First-principles data

PbGeI4 in #12
functional: PET-OMat-S (machine-learned potential)
formation energy per atom: -0.43 eV per atom

Sn2PbSi5 in #35
functional: PET-OMAD-S (machine-learned potential)
formation energy per atom: 0.21 eV per atom

Li2Ni2CS in P4mm
functional: PW91
remark: doubtful: it includes the strain energy of another functional's geometry
formation energy per atom: -0.25 eV per atom

MnFeNi in Fmm2
functional: MACE-MPA-0 (machine-learned potential)
formation energy per atom: 0.02 eV per atom

LiNiO6Cl in #149
functional: RPBE
formation energy per atom: -0.08 eV per atom

HfSiC2 in #186
functional: DFT (PBE)
formation energy per atom: -0.08 eV per atom

K2Na2OI2 in #139
functional: SevenNet-l3i5 (machine-learned potential)
formation energy per atom: -1.33 eV per atom

InTaSe4 in #187
functional: PBE+D3(BJ)
formation energy per atom: -0.41 eV per atom

Ge2SnN4 in R3m
functional: PET-OMAD-S (machine-learned potential)
formation energy per atom: -0.02 eV per atom

CrPO5 in P4/n
functional: r2SCAN meta-GGA
remark: doubtful: it includes the strain energy of another functional's geometry
formation energy per atom: -2.08 eV per atom

GaAlN2 in R3m, R3m order with 12% unlike pairs
functional: r²SCAN+rVV10
remark: doubtful: it includes the strain energy of another functional's geometry
formation energy per atom: -1.18 eV per atom

HgNO3 in #160
functional: revTPSS
remark: doubtful: it includes the strain energy of another functional's geometry
formation energy per atom: -0.05 eV per atom

MgCo6Ge6 in #191
functional: DFT (PBE)
remark: doubtful: it includes the strain energy of another functional's geometry
formation energy per atom: -0.11 eV per atom

Ga3Al3N4P2 in Cm
functional: vdW-DF-C09
formation energy per atom: -0.81 eV per atom

Ge8Se3Te5 in Cm
functional: rev-vdW-DF2
remark: doubtful: it includes the strain energy of another functional's geometry
formation energy per atom: -0.18 eV per atom

SnZnO2 in #129
functional: DFT-LDA
formation energy per atom: -1.40 eV per atom

rock-salt YBi in Fm-3m
functional: DFT (PBE)
formation energy per atom: -0.93 eV per atom
experiment: formation enthalpy -44 kcal/mol (NaCl type)

LaPdGa3 in I-4m2
functional: PET-MAD-S 1.6 (machine-learned potential)
formation energy per atom: -0.78 eV per atom

NaLaZr2O6 in #121
functional: DFT (PBE)
formation energy per atom: -3.19 eV per atom

NbP in #187
functional: MACE-MPA-0 (machine-learned potential)
formation energy per atom: -1.01 eV per atom

GePb4C in #156
functional: optB88-vdW
formation energy per atom: 0.54 eV per atom

Sc4In3N7 in R-3m, R-3m order with 29% unlike pairs
functional: DFT (PBE)
formation energy per atom: -0.94 eV per atom

FeCl2 in #225
functional: rev-vdW-DF2
remark: not the ground state
formation energy per atom: -0.46 eV per atom
experiment: FeCl2 (trigonal, R-3m): formation enthalpy -342 kJ/mol

ZnVAsO6 in #8
functional: revTPSS
remark: doubtful: it includes the strain energy of another functional's geometry
formation energy per atom: -1.56 eV per atom

Y6AlGaN8 in #12
functional: DFT-LDA
remark: doubtful: it includes the strain energy of another functional's geometry
formation energy per atom: -1.69 eV per atom

Fe2CoPt in #160
functional: RPBE
remark: doubtful: it includes the strain energy of another functional's geometry
formation energy per atom: -0.01 eV per atom

SrC2N2S2 in #15
functional: PET-OMAD-S (machine-learned potential)
formation energy per atom: -0.47 eV per atom

TaInS2 in #187
functional: MACE-MPA-0 (machine-learned potential)
formation energy per atom: -0.88 eV per atom

Ta4CN in #147
functional: PBE+rVV10L
remark: doubtful: it includes the strain energy of another functional's geometry
formation energy per atom: -0.81 eV per atom

Hf3Se5Te in P3m1
functional: DFT-LDA
remark: doubtful: it includes the strain energy of another functional's geometry
formation energy per atom: -1.23 eV per atom

CoCu in Pm-3m
functional: DFT (PBE)
remark: doubtful: it includes the strain energy of another functional's geometry
formation energy per atom: 0.28 eV per atom

CaPbH4 in P-6m2
functional: PET-OMat-S (machine-learned potential)
formation energy per atom: -0.01 eV per atom